Ga2S2Se quintuple layer of α-In2Se3 type (Se-Ga-S-Ga-S from the top), fixed-lattice homogeneous reversal starting from fourfold metal below and sixfold above, s the path length over all atoms, polar form whose fourfold metal lies below | r2SCAN+rVV10 (remark: not checked against measurements) | height of the central anion above the average metal height at s = 4.28 Å: -0.33 Å